Relaxed structures from a DFT study of an O vacancy near the interface of amorphous La2O3 on amorphous HfO2

They can include metastable forms and reference structures, such as a clean host or a free molecule. Learned potentials proposed many of the starting structures, and made any amorphous part.

A periodic cell (Hf40La36O133), relaxed in r2SCAN:
209
Lattice="11 0 0 0 11 0 0 0 24.8596" pbc="T T T"
La 1.982 9.146 0.104
La 1.214 4.689 0.299
O 4.431 6.145 0.302
Hf 9.662 7.098 0.344
O 8.275 2.168 0.367
O 0.588 7.329 0.858
La 7.616 10.539 0.945
O 0.704 10.803 0.868
La 4.349 1.92 1.1
O 0.31 3.01 1.493
La 7.567 4.341 1.471
O 8.879 8.502 1.462
O 5.912 8.553 1.592
O 9.491 5.613 1.725
O 2.883 8.517 2.081
O 5.993 0.594 2.284
O 3.713 3.772 2.372
La 4.02 5.982 2.844
La 0.708 0.792 2.95
O 3.204 0.8 3.124
O 6.356 5.698 3.075
O 9.416 0.14 3.349
La 0.763 7.949 3.305
La 4.554 9.763 3.264
La 7.691 7.678 3.419
O 8.137 3.464 3.548
La 10.586 4.26 3.673
O 1.553 5.858 3.779
La 7.529 1.238 4.029
O 0.951 2.558 4.541
La 3.455 2.72 4.54
O 9.73 7.814 4.482
O 6.587 9.328 4.524
O 1.011 10.012 4.464
O 4.251 4.899 5.037
O 3.86 8.161 5.003
O 5.776 2.273 5.332
La 6.581 4.519 5.302
La 9.822 10.053 5.682
O 10 4.371 5.861
O 7.335 6.644 5.882
O 8.495 0.937 6.205
La 2.534 10.476 6.192
La 2.566 6.339 6.275
O 0.724 7.72 6.528
La 9.637 6.558 6.635
La 5.633 8.143 6.568
O 2.784 1.917 6.745
La 0.437 2.619 6.912
O 0.498 10.903 7.19
La 6.657 1.302 7.477
O 1.639 4.548 7.632
O 9.178 8.817 7.666
O 4.277 5.889 7.85
O 3.205 8.926 7.801
O 6.412 3.59 7.973
La 3.889 3.5 8.226
La 0.63 8.869 8.566
O 9.641 5.991 8.942
O 5.908 8.024 9.191
O 0.485 2.421 9.335
O 4.476 1.373 9.524
La 4.358 9.97 9.479
O 7.437 0.368 9.553
La 7.708 4.853 9.586
La 7.992 9.031 9.613
La 0.594 4.968 9.914
La 4.02 6.58 10
O 1.742 7.128 9.968
O 2.069 10.35 10.033
La 9.735 1.003 10.214
O 2.906 4.066 10.351
O 10.217 9.595 10.412
O 9.04 3.332 10.547
La 2.147 1.489 10.68
O 5.874 4.149 11.138
La 6.158 1.827 11.301
O 3.917 8.585 11.58
O 7.936 5.839 11.828
La 1.322 8.861 11.787
O 8.37 1.181 12.164
O 0.108 1.388 12.217
O 10.823 7.093 12.345
O 7.612 9.55 12.313
O 3.86 1.65 12.36
O 0.948 4.653 12.422
O 4.41 5.899 12.386
La 3.15 3.92 12.796
La 9.576 3.278 12.872
Hf 6.369 5.156 12.864
La 8.69 7.682 13.045
O 2.034 10.719 13.24
Hf 4.24 7.709 13.349
O 7.171 3.293 13.351
O 6.021 0.767 13.607
O 2.234 7.495 13.605
Hf 8.024 10.96 13.63
O 6.249 7.204 13.668
Hf 0.745 6.168 13.826
Hf 3.866 0.376 13.998
Hf 0.406 0.605 14.121
O 9.867 9.892 14.108
O 4.428 9.451 14.434
O 5.223 4.375 14.502
O 9.594 1.548 14.56
O 1.368 2.278 14.638
O 10.597 4.56 14.726
O 7.891 5.816 14.829
O 2.393 5.032 14.893
Hf 6.281 2.445 14.97
O 10.304 7.243 15.007
O 4.19 1.995 15.075
O 7.654 8.976 15.43
O 4.474 7.063 15.488
O 7.498 0.774 15.673
Hf 6.583 7.127 15.749
O 2.735 10.871 15.92
Hf 1.131 3.709 15.976
Hf 9.721 8.927 16.045
O 8.067 3.332 16.069
Hf 4.13 4.892 16.137
Hf 9.378 5.423 16.147
O 10.992 0.012 16.186
Hf 3.968 9.098 16.423
O 5.136 0.029 16.508
Hf 9.292 1.44 16.665
O 5.454 3.016 16.886
O 2.913 3.43 16.885
O 0.392 5.675 16.89
O 8.671 7.184 17.034
Hf 6.843 10.258 17.054
Hf 3.769 1.523 17.178
O 10.688 2.902 17.167
O 5.94 5.573 17.21
O 2.237 8.367 17.173
O 5.776 8.448 17.234
O 8.843 10.434 17.431
Hf 1.452 10.332 17.545
O 3.344 6.045 17.644
O 10.852 8.911 17.724
Hf 7.112 3.658 17.875
O 1.851 1.361 18.05
O 8.765 4.876 18.056
O 7.906 1.81 18.206
Hf 1.424 6.614 18.295
O 3.494 10.29 18.28
O 1.422 4.508 19.001
Hf 4.843 6.252 18.97
O 6.261 10.32 19.001
O 10.128 1.03 19.129
O 4.617 1.679 19.146
Hf 0.578 2.623 19.163
Hf 8.889 6.512 19.193
O 8.474 8.496 19.218
Hf 9.862 9.991 19.327
O 6.853 6.502 19.648
O 0.942 10.264 19.564
O 10.856 6.951 19.655
O 4.462 4.553 19.832
O 7.041 3.415 19.877
Hf 4.477 10.779 19.952
O 2.715 6.641 20.097
O 4.786 7.943 20.086
Hf 6.691 8.62 20.159
O 9.942 3.285 20.309
Hf 8.444 1.838 20.351
O 1.726 2.599 20.832
Hf 5.264 2.831 20.791
Hf 2.432 4.673 20.819
O 8.487 10.733 20.788
O 3.167 9.643 21.183
O 9.065 5.847 21.285
O 10.342 9.098 21.252
O 5.753 9.946 21.42
O 0.645 5.198 21.502
Hf 1.23 9.926 21.48
O 6.712 1.663 21.638
O 4.13 1.05 21.661
O 7.572 7.932 21.81
Hf 10.819 7.012 21.94
Hf 3.615 7.63 21.852
O 3.73 3.497 22.018
Hf 10.107 4.025 22.267
O 6.118 4.223 22.308
O 9.095 2.174 22.413
O 1.541 8.104 22.44
Hf 7.356 5.928 22.498
Hf 8.57 9.555 22.546
O 2.984 5.831 22.602
O 1.078 0.437 22.671
O 5.382 6.67 22.687
Hf 2.485 2.001 22.804
Hf 4.998 10.691 23.134
O 0.65 3.12 23.352
O 8.393 4.376 23.418
O 9.713 8.077 23.384
Hf 7.255 2.547 23.493
Hf 4.511 4.756 23.616
O 10.603 5.729 23.658
O 4.118 8.799 23.663
O 6.704 9.418 23.85
O 9.066 10.729 23.981
O 3.352 0.555 24.12
O 6.054 0.968 24.209
O 3.076 3.369 24.365
O 7.43 6.608 24.452
La 10.477 1.425 24.556
Hf 5.697 7.735 24.663
O 5.85 3.61 24.771

A periodic cell (Hf40La36O133, charge +1, net moment 1 μB), relaxed in r2SCAN:
209
Lattice="11 0 0 0 11 0 0 0 24.8596" pbc="T T T"
La 1.96 9.145 0.093
La 1.195 4.686 0.297
O 4.426 6.141 0.31
Hf 9.638 7.097 0.346
O 8.266 2.159 0.372
O 0.569 7.333 0.857
La 7.597 10.541 0.929
O 0.687 10.796 0.892
La 4.35 1.927 1.089
O 0.304 3.002 1.514
La 7.559 4.342 1.471
O 8.866 8.493 1.49
O 5.894 8.544 1.607
O 9.494 5.602 1.728
O 2.856 8.519 2.086
O 5.961 0.576 2.279
O 3.716 3.773 2.38
La 4.028 5.999 2.838
La 0.684 0.79 2.965
O 6.361 5.719 3.08
O 3.179 0.771 3.229
La 0.715 7.952 3.281
La 4.526 9.748 3.253
O 9.403 0.132 3.413
La 7.659 7.714 3.452
O 8.107 3.446 3.558
La 10.561 4.256 3.676
O 1.533 5.869 3.799
La 7.487 1.211 4.039
La 3.416 2.759 4.532
O 9.7 7.824 4.516
O 0.979 9.996 4.485
O 0.923 2.558 4.572
O 6.566 9.407 4.595
O 4.257 4.901 5.048
O 3.886 8.106 4.988
La 6.583 4.497 5.303
O 5.72 2.213 5.352
La 9.797 10.072 5.697
O 9.986 4.394 5.876
O 7.287 6.643 5.901
O 8.448 0.954 6.246
La 2.538 6.338 6.232
La 2.512 10.591 6.15
O 0.71 7.704 6.588
La 5.606 8.116 6.601
La 9.612 6.577 6.666
O 2.776 1.951 6.775
La 0.406 2.675 6.941
O 0.497 10.961 7.183
La 6.609 1.328 7.496
O 1.661 4.569 7.639
O 9.16 8.825 7.699
O 4.305 5.986 7.823
O 3.245 9.107 7.768
O 6.447 3.614 7.863
La 3.894 3.541 8.212
La 0.675 8.937 8.55
O 9.622 5.944 8.977
O 5.882 8.137 9.137
O 4.573 1.428 9.427
O 0.364 2.508 9.39
O 7.392 0.205 9.542
La 4.366 10.047 9.537
La 7.658 4.829 9.56
La 8.044 8.937 9.706
La 0.656 5.068 9.927
O 1.8 7.186 9.935
La 4.063 6.618 10.006
O 2.081 10.412 10.06
La 9.69 0.957 10.203
O 2.908 4.078 10.321
O 10.249 9.577 10.417
O 8.608 3.077 10.515
La 2.082 1.556 10.69
O 5.827 4.182 11.122
La 6.25 1.854 11.295
O 3.937 8.609 11.579
O 7.952 5.809 11.808
La 1.327 8.876 11.798
O 8.397 1.077 12.201
O 0.098 1.386 12.201
O 3.856 1.626 12.307
O 10.849 7.058 12.307
O 7.615 9.461 12.32
O 0.975 4.627 12.399
O 4.406 5.915 12.379
La 3.19 3.909 12.793
La 9.56 3.22 12.865
Hf 6.366 5.156 12.854
La 8.721 7.616 13.074
O 2.021 10.712 13.242
O 7.169 3.276 13.323
Hf 4.248 7.716 13.356
O 6.02 0.751 13.59
O 2.24 7.491 13.591
O 6.256 7.186 13.661
Hf 7.996 10.868 13.651
Hf 0.766 6.143 13.809
Hf 3.863 0.378 13.968
Hf 0.399 0.596 14.134
O 9.872 9.878 14.113
O 4.433 9.46 14.429
O 5.231 4.371 14.486
O 9.618 1.574 14.574
O 1.391 2.262 14.616
O 10.593 4.538 14.695
O 7.903 5.809 14.821
O 2.4 5.019 14.872
O 4.198 1.993 15.046
Hf 6.288 2.422 14.961
O 10.327 7.227 14.991
O 7.66 8.97 15.414
O 4.48 7.066 15.479
O 7.51 0.759 15.663
Hf 6.587 7.119 15.748
O 2.745 10.873 15.92
Hf 1.135 3.69 15.953
O 8.063 3.326 16.062
Hf 4.136 4.883 16.13
Hf 9.389 5.397 16.142
Hf 9.73 8.906 16.05
O 0 0.006 16.183
Hf 3.972 9.105 16.42
O 5.147 0.037 16.513
Hf 9.296 1.435 16.677
O 5.45 3.012 16.867
O 2.913 3.423 16.868
O 0.4 5.658 16.87
O 8.683 7.172 17.019
Hf 6.847 10.257 17.062
Hf 3.77 1.518 17.17
O 10.689 2.907 17.154
O 5.94 5.568 17.202
O 2.246 8.365 17.168
O 5.784 8.448 17.225
O 8.849 10.416 17.422
Hf 1.457 10.326 17.547
O 3.344 6.033 17.632
O 10.862 8.899 17.725
Hf 7.104 3.654 17.867
O 1.854 1.36 18.044
O 8.762 4.867 18.05
O 7.885 1.797 18.196
Hf 1.422 6.601 18.285
O 3.497 10.287 18.279
O 1.421 4.502 18.998
Hf 4.836 6.247 18.967
O 6.263 10.313 19.006
O 10.117 1.031 19.086
O 4.615 1.676 19.143
Hf 0.579 2.618 19.156
Hf 8.886 6.502 19.192
O 8.473 8.487 19.215
Hf 9.858 9.988 19.319
O 6.847 6.496 19.643
O 10.853 6.935 19.647
O 0.934 10.275 19.564
O 4.458 4.547 19.83
O 7.037 3.411 19.871
Hf 4.478 10.777 19.952
O 2.715 6.633 20.087
O 4.784 7.936 20.088
Hf 6.689 8.609 20.16
Hf 8.438 1.836 20.343
O 9.941 3.272 20.307
O 1.72 2.593 20.833
Hf 5.259 2.828 20.788
Hf 2.427 4.668 20.816
O 8.497 10.736 20.784
O 10.339 9.088 21.248
O 3.164 9.639 21.182
O 9.059 5.839 21.285
O 5.752 9.94 21.423
O 0.642 5.192 21.506
Hf 1.226 9.922 21.476
O 6.709 1.66 21.635
O 4.125 1.045 21.664
Hf 3.611 7.627 21.85
O 7.571 7.928 21.814
Hf 10.814 7.006 21.94
O 3.725 3.492 22.019
Hf 10.1 4.019 22.264
O 6.114 4.218 22.312
O 9.087 2.171 22.414
O 1.536 8.098 22.436
Hf 7.352 5.922 22.501
Hf 8.573 9.552 22.539
O 2.983 5.829 22.599
O 1.076 0.423 22.682
O 5.38 6.668 22.698
Hf 2.478 1.997 22.803
Hf 4.989 10.685 23.134
O 0.64 3.114 23.356
O 8.387 4.371 23.424
O 9.713 8.078 23.389
Hf 7.251 2.544 23.489
Hf 4.503 4.753 23.614
O 10.592 5.726 23.66
O 4.108 8.795 23.668
O 6.694 9.412 23.858
O 9.059 10.722 23.982
O 3.347 0.555 24.131
O 6.046 0.965 24.209
O 3.066 3.369 24.368
O 7.428 6.606 24.459
La 10.47 1.419 24.557
Hf 5.688 7.729 24.664
O 5.84 3.603 24.777

A periodic cell (Hf40La36O133, charge +2), relaxed in HSE06:
209
Lattice="11 0 0 0 11 0 0 0 24.8596" pbc="T T T"
La 1.992 9.158 0.132
La 1.179 4.669 0.26
O 4.434 6.131 0.306
Hf 9.651 7.132 0.346
O 8.272 2.167 0.381
La 4.482 1.978 0.948
O 0.577 7.383 0.856
La 7.56 10.511 0.914
O 0.816 10.87 0.963
O 0.269 3.046 1.508
La 7.647 4.327 1.454
O 8.876 8.521 1.503
O 5.943 8.537 1.588
O 9.484 5.674 1.771
O 2.864 8.538 2.133
O 5.869 0.541 2.301
O 3.722 3.621 2.41
La 4.037 5.819 2.771
O 6.354 5.662 3.047
La 0.699 0.719 3.087
La 0.714 7.922 3.276
La 4.576 9.665 3.313
La 7.704 7.608 3.421
O 9.44 0.204 3.468
O 8.151 3.462 3.572
La 10.615 4.234 3.683
O 1.577 5.854 3.784
O 3.122 0.435 4.007
La 7.499 1.264 3.998
O 9.711 7.769 4.549
O 0.833 9.898 4.506
O 0.964 2.558 4.571
La 3.457 2.686 4.597
O 6.498 9.168 4.583
O 4.277 4.91 5.024
O 5.726 2.205 5.301
La 6.577 4.483 5.309
O 3.674 8.332 5.358
La 9.739 10.037 5.682
O 10.123 4.393 5.894
O 7.34 6.55 5.955
La 2.555 10.501 6.116
O 8.177 0.747 6.182
La 2.501 6.253 6.192
La 9.639 6.537 6.685
O 0.78 7.685 6.734
La 5.627 8.081 6.659
O 2.838 2 6.834
La 0.491 2.662 6.959
O 0.44 10.95 7.145
La 6.337 1.199 7.402
O 4.749 10.243 7.397
O 1.705 4.553 7.702
O 6.38 3.574 7.84
O 4.253 6.158 7.798
O 9.172 8.781 7.753
La 3.91 3.579 8.281
La 0.504 9.023 8.558
O 9.608 5.832 8.977
O 5.87 8.113 9.206
O 0.304 2.453 9.379
O 4.554 1.516 9.513
La 7.636 4.772 9.53
O 7.186 0.097 9.577
La 4.602 10.147 9.685
La 8.023 8.93 9.756
O 2.249 10.32 9.81
La 0.692 5.086 9.91
O 1.847 7.207 9.901
La 4.095 6.619 10.058
La 9.603 0.999 10.247
O 2.843 3.983 10.351
O 10.23 9.659 10.406
O 8.428 2.983 10.532
La 2.074 1.489 10.579
O 5.789 4.251 11.068
La 6.221 1.912 11.312
O 3.955 8.573 11.576
La 1.419 8.833 11.726
O 7.999 5.694 11.867
O 0.041 1.445 12.149
O 7.544 9.318 12.245
O 8.355 1.019 12.286
O 3.751 1.615 12.287
O 10.867 7.143 12.309
O 0.962 4.702 12.378
O 4.365 5.902 12.4
La 3.122 3.872 12.788
Hf 6.322 5.143 12.847
La 9.479 3.263 12.893
La 8.728 7.534 13.09
O 1.946 10.682 13.184
O 7.1 3.251 13.299
Hf 4.258 7.707 13.382
O 5.927 0.72 13.55
O 2.249 7.52 13.571
Hf 7.814 10.72 13.6
O 6.258 7.147 13.659
Hf 0.782 6.181 13.798
Hf 3.759 0.398 13.963
Hf 0.313 0.61 14.042
O 9.768 9.967 14.083
O 4.391 9.485 14.41
O 1.494 2.211 14.52
O 5.219 4.368 14.487
O 9.778 1.803 14.657
O 10.591 4.59 14.667
O 2.379 5.011 14.849
O 7.93 5.828 14.854
O 4.196 1.99 15.047
Hf 6.263 2.386 14.965
O 10.335 7.282 14.989
O 7.644 8.973 15.376
O 4.481 7.085 15.475
O 7.549 0.726 15.574
Hf 1.108 3.621 15.842
Hf 6.585 7.113 15.758
O 2.754 10.881 15.921
O 7.996 3.259 16.047
Hf 9.738 8.998 16.029
Hf 4.109 4.865 16.125
O -0.001 10.954 16.116
Hf 9.458 5.513 16.153
Hf 3.969 9.13 16.414
O 5.17 0.074 16.515
Hf 9.288 1.47 16.657
O 2.859 3.416 16.831
O 5.412 3.037 16.866
O 0.432 5.674 16.857
O 8.703 7.236 17.031
Hf 6.85 10.268 17.051
Hf 3.762 1.528 17.166
O 10.714 2.917 17.152
O 5.933 5.577 17.198
O 2.255 8.381 17.175
O 5.791 8.472 17.198
O 8.845 10.436 17.409
Hf 1.454 10.336 17.54
O 3.358 6.031 17.63
O 10.857 8.945 17.721
Hf 7.098 3.672 17.832
O 1.848 1.358 18.041
O 8.752 4.904 18.002
O 7.877 1.805 18.181
Hf 1.444 6.588 18.288
O 3.503 10.309 18.262
O 1.429 4.521 19.015
Hf 4.843 6.253 18.968
O 6.268 10.305 18.998
O 10.118 1.047 19.065
O 4.616 1.682 19.142
Hf 0.586 2.635 19.136
Hf 8.894 6.52 19.185
O 8.491 8.5 19.241
Hf 9.869 10.003 19.317
O 6.859 6.519 19.637
O 10.863 6.941 19.644
O 0.936 10.292 19.569
O 7.039 3.42 19.839
O 4.465 4.559 19.832
Hf 4.485 10.785 19.938
O 2.735 6.64 20.085
O 4.799 7.939 20.093
Hf 6.702 8.62 20.166
Hf 8.445 1.849 20.314
O 9.947 3.277 20.303
O 1.72 2.61 20.837
Hf 5.275 2.839 20.769
Hf 2.44 4.675 20.813
O 8.518 10.757 20.791
O 3.176 9.647 21.174
O 9.075 5.851 21.286
O 10.355 9.107 21.255
O 5.757 9.953 21.413
O 0.658 5.198 21.529
Hf 1.24 9.934 21.478
O 6.729 1.687 21.618
O 4.136 1.049 21.655
Hf 3.616 7.645 21.839
O 7.589 7.952 21.826
Hf 10.827 7.011 21.937
O 3.742 3.497 22.009
Hf 10.117 4.016 22.26
O 6.137 4.231 22.309
O 9.104 2.174 22.416
O 1.551 8.112 22.428
Hf 7.376 5.94 22.502
Hf 8.607 9.571 22.542
O 3.006 5.839 22.583
O 1.108 0.418 22.711
O 5.397 6.675 22.703
Hf 2.485 2.006 22.788
Hf 5.001 10.688 23.118
O 0.636 3.098 23.377
O 8.406 4.378 23.419
O 9.732 8.084 23.384
Hf 7.293 2.559 23.46
Hf 4.515 4.778 23.575
O 10.598 5.732 23.674
O 4.112 8.806 23.673
O 6.693 9.425 23.86
O 9.085 10.705 24.027
O 3.398 0.592 24.132
O 6.085 0.972 24.182
O 3.081 3.395 24.353
O 7.447 6.616 24.459
La 10.495 1.409 24.611
Hf 5.698 7.726 24.659
O 5.865 3.62 24.774

A periodic cell (Hf40La36O133, charge +1, net moment 1 μB), relaxed in HSE06:
209
Lattice="11 0 0 0 11 0 0 0 24.8596" pbc="T T T"
La 1.969 9.148 0.12
La 1.168 4.673 0.297
O 4.449 6.15 0.317
Hf 9.637 7.109 0.344
O 8.286 2.19 0.37
O 0.565 7.36 0.858
La 7.587 10.527 0.937
O 0.777 10.857 0.921
La 4.462 1.986 0.994
O 0.299 3.008 1.515
La 7.604 4.336 1.489
O 8.864 8.494 1.5
O 5.938 8.566 1.586
O 9.509 5.608 1.722
O 2.845 8.537 2.087
O 5.913 0.582 2.284
O 3.765 3.667 2.422
La 4.028 5.906 2.855
La 0.681 0.731 3.033
O 6.359 5.697 3.075
La 0.706 7.895 3.277
La 4.557 9.68 3.274
O 9.397 0.173 3.398
La 7.673 7.668 3.452
O 8.108 3.447 3.57
La 10.6 4.223 3.695
O 3.114 0.516 3.752
O 1.554 5.828 3.768
La 7.48 1.232 4.035
O 9.699 7.755 4.518
O 0.846 9.898 4.488
O 0.941 2.537 4.567
La 3.455 2.69 4.578
O 6.567 9.324 4.588
O 4.262 4.874 5.045
O 3.89 8.046 4.983
La 6.567 4.498 5.308
O 5.754 2.222 5.38
La 9.745 10.032 5.683
O 10.063 4.371 5.883
O 7.285 6.616 5.917
La 2.478 10.569 6.066
O 8.387 0.894 6.206
La 2.544 6.298 6.24
La 5.598 8.092 6.59
La 9.612 6.533 6.682
O 0.713 7.599 6.656
O 2.786 1.933 6.793
La 0.445 2.647 6.952
O 0.455 10.951 7.117
La 6.627 1.345 7.506
O 1.702 4.526 7.665
O 9.195 8.775 7.693
O 3.262 9.121 7.731
O 4.29 5.974 7.827
O 6.462 3.628 7.872
La 3.902 3.522 8.242
La 0.671 8.975 8.513
O 9.615 5.814 8.972
O 5.873 8.141 9.125
O 4.618 1.425 9.429
O 0.317 2.488 9.393
O 7.415 0.208 9.545
La 4.344 10.069 9.479
La 7.657 4.779 9.584
La 8.03 8.974 9.662
La 0.694 5.061 9.886
O 1.808 7.197 9.919
La 4.07 6.668 9.98
O 2.085 10.43 10.037
La 9.663 0.957 10.264
O 2.886 4.001 10.319
O 10.252 9.599 10.37
O 8.473 2.979 10.55
La 2.034 1.552 10.714
O 5.808 4.175 11.133
La 6.238 1.847 11.307
O 3.944 8.626 11.551
La 1.357 8.863 11.752
O 8.029 5.66 11.904
O 0.045 1.455 12.197
O 7.566 9.329 12.24
O 8.377 1.016 12.311
O 3.8 1.661 12.311
O 4.415 5.943 12.339
O 10.853 7.114 12.32
O 1.003 4.69 12.369
La 3.195 3.938 12.751
La 9.471 3.256 12.889
Hf 6.341 5.13 12.863
La 8.732 7.542 13.08
O 1.955 10.709 13.21
O 7.117 3.236 13.335
Hf 4.268 7.739 13.332
O 5.943 0.707 13.569
O 2.269 7.501 13.553
Hf 7.826 10.711 13.609
O 6.265 7.158 13.654
Hf 0.795 6.167 13.787
Hf 3.77 0.413 13.965
Hf 0.324 0.617 14.089
O 9.788 9.962 14.097
O 4.394 9.494 14.406
O 5.216 4.382 14.485
O 1.519 2.199 14.55
O 9.792 1.813 14.689
O 10.602 4.592 14.668
O 2.394 5.007 14.848
O 7.928 5.832 14.868
Hf 6.282 2.375 14.981
O 10.345 7.283 14.992
O 4.215 1.989 15.069
O 7.652 8.974 15.383
O 4.484 7.097 15.46
O 7.561 0.726 15.592
Hf 6.574 7.119 15.746
Hf 1.12 3.623 15.841
O 2.763 10.884 15.933
Hf 9.747 8.99 16.041
O 8.002 3.256 16.067
Hf 4.112 4.87 16.126
O 0.008 10.959 16.141
Hf 9.472 5.527 16.152
Hf 3.974 9.131 16.407
O 5.178 0.074 16.526
Hf 9.295 1.479 16.683
O 2.866 3.423 16.842
O 5.419 3.049 16.877
O 0.443 5.681 16.86
O 8.732 7.249 17.042
Hf 6.857 10.265 17.057
Hf 3.771 1.534 17.173
O 10.727 2.929 17.162
O 5.936 5.587 17.198
O 2.262 8.386 17.176
O 5.793 8.472 17.199
O 8.85 10.437 17.42
O 3.365 6.042 17.628
Hf 1.466 10.34 17.553
O 10.868 8.949 17.734
Hf 7.102 3.686 17.842
O 8.757 4.917 18.001
O 1.859 1.364 18.052
O 7.876 1.815 18.198
Hf 1.45 6.594 18.292
O 3.511 10.312 18.273
O 1.439 4.532 19.018
Hf 4.845 6.263 18.97
O 6.274 10.309 19.004
O 10.122 1.058 19.06
O 4.625 1.69 19.149
Hf 0.596 2.647 19.14
Hf 8.902 6.531 19.186
O 8.494 8.51 19.248
Hf 9.872 10.014 19.324
O 6.862 6.528 19.637
O 10.869 6.95 19.644
O 0.939 10.306 19.577
O 4.469 4.567 19.835
O 7.045 3.437 19.851
Hf 4.492 10.795 19.947
O 2.744 6.649 20.085
O 4.803 7.948 20.095
Hf 6.704 8.627 20.173
Hf 8.449 1.861 20.325
O 9.955 3.287 20.303
O 1.728 2.624 20.84
Hf 5.279 2.852 20.782
Hf 2.447 4.686 20.822
O 8.525 10.769 20.799
O 3.177 9.656 21.173
O 9.078 5.866 21.282
O 10.359 9.114 21.26
O 5.761 9.962 21.421
O 0.661 5.211 21.521
Hf 1.244 9.944 21.483
O 6.734 1.698 21.625
O 4.142 1.06 21.661
Hf 3.624 7.656 21.846
O 7.591 7.958 21.828
Hf 10.828 7.021 21.941
O 3.745 3.508 22.021
Hf 10.123 4.029 22.261
O 6.128 4.245 22.315
O 9.11 2.187 22.416
O 1.554 8.119 22.429
Hf 7.372 5.946 22.498
O 3.011 5.852 22.586
Hf 8.603 9.576 22.552
O 1.11 0.437 22.701
O 5.397 6.692 22.704
Hf 2.491 2.021 22.802
Hf 5.008 10.705 23.13
O 0.643 3.116 23.378
O 8.406 4.392 23.402
O 9.733 8.09 23.39
Hf 7.292 2.572 23.475
Hf 4.513 4.789 23.602
O 10.603 5.736 23.663
O 4.116 8.821 23.673
O 6.703 9.438 23.861
O 9.085 10.716 24.024
O 3.397 0.609 24.134
O 6.087 0.985 24.193
O 3.078 3.413 24.368
O 7.444 6.621 24.454
La 10.491 1.423 24.591
Hf 5.7 7.741 24.661
O 5.864 3.624 24.777
